First-principles data

BEEF-vdW predicts that 1T-TaSe2 (remark: without LO-TO splitting) has a maximum zone-center phonon frequency (no LO-TO splitting) of 257 cm-1.
DFT-r2SCAN gives MnZnGa (space group P4/nmm) a net magnetization of 1.01 μ_B/atom.
B1WC predicts that O6 Sb2 Sn1 Sr1 (space group R3) has a theoretical band gap of 4.15 eV.
DFT-PBEsol predicts that MgCdZn3S5 (magnesium cadmium zinc sulfide) (space group R3m) has a minimum optical phonon frequency ω_min at the Γ point (imaginary modes negative) of 35.48 cm-1, an ε∞ (isotropic average) of 5.718, a long-wavelength index of refraction (isotropic average) of 2.391 and an extraordinary minus ordinary refractive index of -0.002.
BEEF-vdW gives Cu2AlGaI8 (copper aluminum gallium iodide) (space group C2) a cell volume per atom of 41.1 Å³/atom.
DFT-PBEsol predicts that BaTiO3 (space group R-3) has a maximum phonon frequency at Γ (simulation cell) of 681.4 cm-1.
rev-vdW-DF2 predicts that Cd1 Cu2 Ge1 S2 Se2 (space group Fmm2) has a formation energy from the elements of -0.40 eV per atom.
DFT-PBEsol gives ZnSnO3 (zinc tin oxide) (space group Amm2) a cell volume per atom of 16.6 Å³/atom.
PET-OMat-S (machine-learned potential) gives Cl3 Hg1 I1 Li2 (space group P1) (remark: without LO-TO splitting) a maximum zone-center phonon frequency (no LO-TO splitting) of 351 cm-1.
MACE-MPA-0 (machine-learned potential) gives Al4 As1 Ga2 Sb5 (space group R3) a compression modulus of 53 GPa.
DFT-PBEsol gives Hf2V2C3N (space group Pmmm) a formation energy from the elements of -0.81 eV per atom.
PET-OMat-S (machine-learned potential) predicts that Ta2Au (space group Fmmm) (on the lattice of Ta2Pd) has a minimum optical phonon frequency ω_min at the Γ point (imaginary modes negative) of 63.32 cm-1.
PET-OMat-S+D3(BJ) (machine-learned potential) gives Cd1 Cu2 S2 Se2 Ti1 (space group Fmm2) (at the lattice parameters of Cu2ZnTiS2Se2) (remark: without LO-TO splitting) a maximum zone-center phonon frequency (no LO-TO splitting) of 440 cm-1.
DFT-r2SCAN predicts that Ca1 F6 Si1 (space group Fm-3m) (remark: doubtful) has a directional harmonic mean hole mass ⟨1/mh*⟩⁻¹ of 4.827 m_e.
PET-OMat-S (machine-learned potential) gives Na4H2O2BrCl (space group Pm) (-3% uniaxial strain along [010], other dimensions held) (remark: without LO-TO splitting) a maximum zone-center phonon frequency (no LO-TO splitting) of 3678 cm-1.
DFT-PBEsol predicts that LaYO3 (lanthanum yttrium oxide) (space group P2_1/m) has an average of the 5 shortest interatomic distances from the Y site of 2.270 Å.